Computed values

We ran MACE-MPA-0+D3(BJ) (machine-learned potential) on MgZn2O3 (P3m1, trigonal) (-3% biaxial strain in the (10-10) plane) and found that its V/N is 11.7 Å3/atom.